Calculated properties

harmonic transition-state theory on r2SCAN+rVV10//rev-vdW-DF2 gives SiH2I2* → SiH2I* + I* on a NiSi(111) slab (Ni/Si-terminated) with a preadsorbed I coverage of 5.2 nm⁻² (surface cell area 1.16 nm²) (remark: the same calculation in rev-vdW-DF2 missed its lab check on clean surfaces' barriers; the surface itself rearranges) a log₁₀ of the reaction probability per gas-surface collision at 300 °C, without blocking by the layer of -16.1.
r2SCAN on r2SCAN+rVV10 geometries gives a Zr atom (in C6H17N3Zr; bonded to 3 N, and to 2 O of the surface) of the adsorbed product of the step O-Zr(NMe2)3* + H → O-Zr(NMe2)2(NMeCH2)* + H2 (earlier: Zr(NMe2)4 binds at O-H and loses NMe2 as HNMe2) on α-cristobalite SiO2(101) with 4.9 Q³ silanols/nm² (surface concentration Γ = 0.61 nm⁻²) (remark: the product may have lower forms) a ground-state QTAIM charge of Zr of 2.40 e, a Bader charge on core-ionised Zr, counting the hole's positive charge of 2.28 e, a ground-state spin moment on the zirconium atom of 0.19 μB, a spin magnetic moment localised on the zirconium site with the core-level vacancy present of 0.60 μB and a ΔN_Bader of the adsorbate (core-hole state minus ground state, overestimates charge transfer) of 0.19.
DFT-r2SCAN predicts that NbN [Fm-3m] (in shear on (111) along [-1-12], other stresses relaxed) (remark: in r2SCAN the structure is unstable, or nearly so, even before it's strained) has a shear force per unit deformed area at 1.4% shear strain of 1.90 GPa, a shear force per unit deformed area at 3.5% shear strain of 5.16 GPa, a shear force per unit deformed area at 7% shear strain of 10.9 GPa, a shear force per unit deformed area at 10.5% shear strain of 15.9 GPa, a shear force per unit deformed area at 14% shear strain of 19.0 GPa and a shear force per unit deformed area at 17.5% shear strain of 20.4 GPa.
HISS predicts that an O vacancy with added H near the interface of SiO2 on the polar faces of 4H-SiC (model 3) (0.8 Å inside the amorphous SiO2 layer from interface 1, which it forms with the Si face ((0001)) of 4H-SiC) (remark: one site in one model; not checked against measurements) has an Eb(H) at constant q = +1 (vs. free H atom, Eb > 0 means bound) of 4.41 eV, an energy required to remove the bound H as a free atom when the Fermi level lies at the 4H-SiC valence band maximum (VBM) of 3.49 eV and a binding energy relative to an isolated H atom with the Fermi level at midgap of 4H-SiC (positive = bound) of 1.72 eV.
DFT-r2SCAN predicts that a Zn atom (bonded to 4 O; 3.40 Å from the defect) at an O vacancy holding one H (charge +1; as H on metal; the missing O was bonded to 1 Ga and 2 Zn; nearest metals Ga at 1.7 Å, Zn at 1.9 Å, Zn at 3.3 Å, Zn at 3.3 Å and Ga at 3.3 Å) in amorphous Ga-Zn-O with Ga:Zn = 1:2 (remark: not checked against measurements; a learned potential made the glass; without the cell's charged background, about 0.2 eV higher per unit of positive charge; with the core hole its sign may differ) has an initial-state Zn 1s binding energy relative to the average for zinc in the defect-free film of -0.02 eV and a Zn 1s binding energy shift without final-state effects, relative to the same atom in the absence of the defect of 0.01 eV.
DFT-HSE06 predicts that the (V_Ga + Mg_Ga) complex in β-Ga2O3 [C2/m] (occupying the Ga(4 O, mean 1.84 Å) and Ga(6 O, mean 2.00 Å) sites, net magnetization 1 μB in charge state +1 and 2 μB in charge state 0, metastable configuration in charge states +1 and 0) (remark: the same atoms are lower as another defect; may be a broken-symmetry spin state; one charge is never the lowest (negative U); the pair isn't bound at some charges; the carrier's state changes on the way, so the curve is extrapolated; the carrier changes its orbital on the way; such barriers missed their lab check, and real ones can be far lower) has a Marcus electron-capture barrier, q = +1 of 0.91 eV.
HISS gives the point defect Rh_Sn in cassiterite (SnO2) (spin-polarized, total moment 1 μB at charge state 0 and 0 μB at charge state -1) (remark: such values missed their lab check) a Franck–Condon shift dFC in charge state 0, from the geometry of charge state -1 of 0.76 eV, a dimensionless Huang–Rhys coupling constant S for the defect relaxing in charge state 0 from its charge -1 geometry of 11, an effective phonon energy ħΩ in charge state 0, along the 0/-1 configuration coordinate of 63 meV, a Franck–Condon shift dFC in charge state -1, from the geometry of charge state 0 of 0.78 eV, a dimensionless Huang–Rhys coupling constant S for the defect relaxing in charge state -1 from its charge 0 geometry of 11 and an effective phonon energy ħΩ in charge state -1, along the 0/-1 configuration coordinate of 64 meV.
RPBE//r2SCAN+rVV10 gives the reaction Al* + 3 F* + 2 CF3COOH(g) → Al vacancy + AlF(CF3COO)2(g) + 2 HF(g) at a top Al atom (originally bonded to 3 O and 3 F) on fluorine-passivated α-Al2O3(0001) with 15.3 fluorine atoms per nm² (1.37 nm² surface cell) (remark: r2SCAN+rVV10 missed its lab check on which materials etch) a ΔE_overall per atom removed of 2.67 eV.
PBEsol ΔSCF on r2SCAN+rVV10 geometries gives an N atom (bonded to 3 H, and to Hf of the surface; donating an H bond to F) of intact adsorbed NH3 on F-terminated amorphous HfO2 (6.7 F nm⁻²) (surface concentration Γ = 0.84 nm⁻²) (remark: not checked against measurements; one small patch, and a learned potential made the glass; the surface is metastable, as it has a lower form; a bond of the surface opens) a shift in N 1s core ionisation energy relative to nitrogen attached to 3 H in NH3 gas of 0.78 eV.
r2SCAN+rVV10 gives wurtzite Al0.75Sc0.25N with Zr on 6.25% of the cation sites and compensating vacancies on 2.08% of the cation sites ((0001) film at +1% biaxial strain, one quasi-random Al32Sc12Zr3N48 cell, lowest unconstrained path found for polarization reversal in 48 formula units) (remark: not checked against measurements) a polarization reversal barrier of 46.5 meV per formula unit.
LAK on r2SCAN geometries gives an O atom (bonded to 3 In and 1 Zn; 3.80 Å from the defect) at interstitial H (charge -1; as a hydroxyl; nearest metals In at 2.7 Å, In at 2.8 Å, Zn at 2.9 Å, In at 3.2 Å and In at 3.3 Å) in a-In–Ga–Zn–O with cation ratio In:Ga:Zn = 10:1:1 (remark: such values missed their lab check; a learned potential made the glass; it may ionize in a larger cell; metals trap two of the electrons, and in HSE06 such forms are almost never as stable as charge +1; the sign means little, as η is near 1) a C_Q (e²qQ/h) of ¹⁷O of 1.62 MHz.
r2SCAN on r2SCAN+rVV10 geometries predicts that a Si atom (in Cl3Si; bonded to 3 Cl, and to O of the surface) of reacted SiHCl3 (split into Cl3HOSi (with OH from the slab, with no bond to the surface) and H (on Ge)) on Ge(100)-(2×1) with one OH and one H coadsorbed on each dimer in a non-alternating arrangement along the row (surface concentration Γ = 0.78 nm⁻²) (remark: other products may be lower) has a ground-state QTAIM charge of Si of 2.99 e, a Bader charge on core-ionised Si, counting the hole's positive charge of 2.66 e and a ΔN_Bader of the adsorbate (core-hole state minus ground state, overestimates charge transfer) of 0.24.
DFT-r2SCAN gives C on O's site in wurtzite ZnO [P63mc] (charge +4, C relaxed off the site, like an interstitial beside a vacancy) a d(C–O) for the nearest O atom among the neighbours of C and of its original site of 1.15 Å, a d(C–Zn) for the nearest Zn atom among the neighbours of C and of its original site of 2.09 Å, a d(C–Zn) for the 2nd–3rd closest Zn neighboring C or its starting site of 3.17 Å and a carbon–zinc separation for the 4th closest Zn in the combined coordination environment of C and its unrelaxed site of 4.26 Å.
HSE06 on r2SCAN+rVV10 geometries predicts that monoclinic (P21/c) Hf0.5Zr0.5O2 with Sr on 6.25% of the cation sites and compensating vacancies on 3.12% of the O sites (clamped to the polar phase's (001) plane at -2% biaxial strain, in its own lowest orientation, one quasi-random Hf15Zr15Sr2O62 cell) (remark: not checked against measurements) has a total energy relative to the ferroelectric orthorhombic (Pca2_1) film of -25.8 meV per formula unit.
harmonic transition-state theory on rev-vdW-DF2 gives the reaction Ru(acac)2(CO)2* → Ru(acac)(CO)2* + acac* on Ru(10-11) (acac: acetylacetonate) (remark: this method missed its lab check on barriers) a log10(kf/s⁻¹) at 200 °C of 10.9, a log10(kf/s⁻¹) at 300 °C of 11.3, a log10(kf/s⁻¹) at 400 °C of 11.5, a log10 of the site-normalized backward rate constant in s⁻¹ at unit coverages, 300 °C of -0.3 and a log10 γ at 300 °C, γ = reaction probability per gas-surface collision of 0.0.
B3LYP-D4/C-PCM with 12 explicit outer waters gives aqueous [Cu(NH3)3(H2O)3]³⁺ (octahedral, singlet) an average Cu–NH3 bond length of 1.913 Å, an average Cu–Ow bond distance of 2.316 Å, a nHB donated to outer-shell waters of 13 and a nHB accepted from outer-shell waters of 2.
r2SCAN molecular dynamics gives the recoil ejection of Mo from the surface of clean (100)-oriented molybdenum surface (Mo recoil of 8.699 eV, one trajectory, polar 25° from the outward normal, azimuth random among open directions, the Mo being the highest atom with 9 bonds to surface Mo atoms, 0.79 nm² cell, 0 K) a force on Mo at 14.05 fs (positive back toward the surface) of 3.56 eV/Å, a force on Mo at 30.96 fs (positive back toward the surface) of 2.16 eV/Å, a force on Mo at 46.84 fs (positive back toward the surface) of 1.96 eV/Å, a force on Mo at 67.02 fs (positive back toward the surface) of 1.65 eV/Å, a force on Mo at 88.89 fs (positive back toward the surface) of 1.39 eV/Å and a force on Mo at 115.78 fs (positive back toward the surface) of 1.15 eV/Å.
BEEF-vdW on rev-vdW-DF2 geometries gives an ordered monolayer of the amine C4H11N (R-NH2 → RNH2*, R = butyl) on unfunctionalized RuAl(110) (remark: not checked against measurements; r2SCAN+rVV10's magnetism here may be an artefact; a small difference, which magnifies errors) a grafting energy per additional molecule between grafting densities of 3.19 and 3.99 nm⁻² (negative = favourable) of -0.4 eV and a grafting energy per additional molecule between grafting densities of 3.99 and 5.32 nm⁻² (negative = favourable) of -0.6 eV.
ωB97X-D3(BJ) predicts that the gas-phase ligand-exchange reaction PtHF5 + BH3 → PtH2F4 + BH2F has a d(B–H) of the reacting bond in the second reactant of 1.20 Å, a Mayer bond order of the second reactant's reacting boron–hydrogen bond of 0.98 and a Hirshfeld charge at the B center of the second reactant of 0.18 e.
LC-ωPBE-D3(BJ)/SMD//B3LYP-D4 gives H3PO4-assisted aqueous hydrolysis of the B-N bond in the boron nitride cluster model B(NH2)(OH)-NHB(NH2)2 (associative pathway, 3 additional explicit waters, etchant concentration 1 mol/L) (remark: this method missed its lab check; in ωB97M-V/SMD it lies below a neighboring minimum, so is no barrier from that side) a TS2 free energy referenced to the free reactants (H-transfer step, T = 25 °C) of -15.1 kJ/mol.
DD-PBE0 on HSE06 geometries predicts that a vanadium-on-Si substitution next to a P-on-Si substitution in 4H-SiC [P63mc] (4H polytype, charge 0, spin 1, on the quasi-cubic site of Si and the quasi-cubic site of Si, about C1 symmetry, nucleus: Si with 4 C at 1.85 to 1.90 Å, 3.09 Å from the atom with the most spin) (remark: the isotropic part lacks core polarization) has an isotropic ²⁹Si hyperfine parameter A_iso of -16.9 MHz and an anisotropic ²⁹Si hyperfine constant b (A∥ = a + 2b) of -1.11 MHz.
rev-vdW-DF2 gives the transition state of N penetration into the stepped Rh(211) surface (1.4 × 10¹⁴ N atoms/cm², between the preferred subsurface site in the top 2.15 Å and the preferred site 2.15–4.3 Å deep) a vertical position of N above the clean surface's outermost atoms of -3.26 Å, a closest nitrogen–rhodium contact distance of 1.83 Å and an atoms-in-molecules (AIM) charge of nitrogen of -0.76 e.
HSE06 on r2SCAN geometries predicts that an O atom (bonded to 2 In and 1 Zn; 3.60 Å from the defect) at interstitial H (charge +1; as a hydroxyl; nearest metals In at 2.5 Å, In at 2.7 Å, In at 2.8 Å, Zn at 2.9 Å and Zn at 3.1 Å) in amorphous In-Ga-Zn oxide (In:Ga:Zn = 2:1:3) (remark: such values missed their lab check; a learned potential made the glass) has a C_Q (e²qQ/h) of ¹⁷O of 4.75 MHz.
LAK on r2SCAN geometries predicts that an O atom (bonded to 2 In and 1 Ga; 2.81 Å from the defect) at an O vacancy with one H 2.8 Å away (charge -1; as H on metal; the missing O was bonded to 3 In; the metals nearest to the vacant site are In at 1.6 Å, In at 1.8 Å, In at 2.3 Å, In at 3.2 Å and Ga at 3.6 Å) in a-In–Ga–Zn–O with cation ratio In:Ga:Zn = 3:1:1 (remark: such values missed their lab check; a learned potential made the glass; it may ionize in a larger cell; metals trap two of the electrons, and in HSE06 such forms are almost never as stable as charge +1) has a C_Q (e²qQ/h) of ¹⁷O of 3.70 MHz.
rev-vdW-DF2 predicts that solid Re(C7H11)(CO)3 (C7H11 has SMILES C=C(C)[CH-]C(=C)C) (molecular crystal, space group P21/m, 2 formula units per primitive cell, hypothetical packing copied from the Mn analogue) (remark: this method missed its lab check on differences between like compounds) has a vibrational zero-point energy of the vapour relative to the solid of -3.2 kJ/mol.
RPBE gives diffusion of the pair of substitutional W and a vacancy on Ta sites along the (11-21) twin boundary in WC-type TaN (remark: not checked against measurements; not relaxed in its magnetic state) a minimum migration barrier over directions, relative to the bulk value of -1.58 eV and a migration barrier in the easiest direction minus the bulk's, plus the segregation energy of -2.57 eV.
r2SCAN with semicore states predicts that an In atom (bonded to 5 O at 2.10 to 2.36 Å) in amorphous In-Zn-O with In:Zn = 5:1 (no defects, quench #6) (remark: such values missed their lab check, which had only other elements; a learned potential made the glass) has a QCC C_Q for In-115 of -230 MHz.
rev-vdW-DF2 gives subsurface interstitial O under the Si/Ti-terminated Ti5Si3(0001) surface (the most weakly bound atom of an adsorbed layer of 4.2 O atoms/nm² (2 per cell), with the others left on the surface, most stable site up to 2.15 Å deep) a vertical position of O above the clean surface's outermost atoms of -1.52 Å, a closest oxygen–titanium contact distance of 2.12 Å, a distance d(O–O) to the nearest O of 2.44 Å, a distance from O to its nearest O neighbor in the adlayer of 2.44 Å and an atoms-in-molecules (AIM) charge of oxygen of -1.35 e.
DFT-r2SCAN gives CoAl [Pm-3m] (compression ∥ [111], all other σij = 0) (remark: past the first instability in r2SCAN) a frequency of the softest non-translational phonon mode in a small supercell under 18% compressive strain (negative values denote imaginary modes) of 2.14 THz, a frequency of the softest non-translational phonon mode in a small supercell under 20% compressive strain (negative values denote imaginary modes) of -2.51 THz and a frequency of the softest non-translational phonon mode in a small supercell under 30% compressive strain (negative values denote imaginary modes) of -10.96 THz.
LAK on r2SCAN geometries gives a Zn atom (bonded to 4 O; 3.31 Å from the defect) at interstitial H (charge -1; as H on metal; nearest metals Ga at 1.6 Å, Zn at 2.7 Å, Ga at 3.1 Å, Ga at 3.2 Å and Zn at 3.3 Å) in amorphous In-Ga-Zn oxide (In:Ga:Zn = 1:4:1) (remark: such values missed their lab check; a learned potential made the glass; usually not the lowest form at this charge) a ⁶⁷Zn NMR quadrupolar coupling parameter C_Q of 13.1 MHz.
DFT-r2SCAN gives an In atom (bonded to 4 O; 2.90 Å from the defect) at interstitial H (charge -1; as a hydroxyl; nearest metals Zn at 2.1 Å, Zn at 2.4 Å, In at 2.7 Å, In at 2.8 Å and In at 2.9 Å) in amorphous In-Zn oxide (In:Zn = 2:1) (remark: not checked against measurements; a learned potential made the glass; it may ionize in a larger cell; metals trap two of the electrons, and in HSE06 such forms are almost never as stable as charge +1; without the cell's charged background, about 0.2 eV higher per unit of positive charge; with the core hole its sign may differ) an initial-state In 1s binding energy relative to the average for indium in the defect-free film of 0.39 eV and an In 1s binding energy shift without final-state effects, relative to the same atom in the absence of the defect of 0.04 eV.
B3LYP-D4/C-PCM predicts that the aqueous cleavage of the Si-Si bond of SiH3-SiH3 (a cluster model of silicon) by water (2 additional explicit water molecules, pure water, direct pathway without an adduct) (remark: this method missed its lab check) has an increase in Gibbs energy at 25 °C across the pair of points setting the barrier in ωB97M-V of 161.5 kJ/mol.